First-principles data

crystal & case & theory & remark & binding energy to the surface (negative if bound) [eV] \\
\hline
Sb(NMe2)3 adsorbed on α-cristobalite SiO2(101) with 4.9 single silanols per nm² & coverage 0.61 × 10¹⁴ cm⁻², molecular state & RPBE-D3//r2SCAN+rVV10 & the same calculation in r2SCAN+rVV10 missed its lab check; at best metastable, as a reacted form is lower in r2SCAN+rVV10 & -1.06 \\